DFT results

WSnO4 (P213), In substituting for Sn, 1 in 4 by PBE0 (remark: doubtful) => calculated largest Eg near the Fermi energy 2.300 eV; vs observed: undoped WSnO4 (β, P213): optical gap = 2.91 eV (powder, microcubes)
(100)-oriented tetragonal PdMnYSi2 surface (No. 119), 8.0 Å film by optB88-vdW (remark: doubtful: it includes the strain energy of another functional's geometry) => surface energy σ 1.9 J/m²